We ran r2SCAN with HSE06 band edges on phosphorus incorporated on the nitrogen sublattice (PN) in boron nitride (F-43m) and found that its most positive stable charge is 1 e and its lowest thermodynamically stable charge state is 0.00 e.
When the gas-phase dissociative electron attachment e⁻ + SiClBr3 → SiBr3 + Cl⁻ is calculated with PBE0-D3(BJ)//ωB97X-D3(BJ) (remark: not checked against measurements), the 0 K thermochemical threshold energy is 0.86 eV.